Calculated properties

Within PET-OMat-S (machine-learned potential), LaY [R-3m] is found to have a bulk modulus B of 30 GPa.

Within EAM (force field), PdAuAg₆ [P4/mmm] is found to have a bulk modulus B of 112 GPa.